Simulation summary

Sc2InSe [R3m] by GGA-PBEsol -> bulk modulus 74 GPa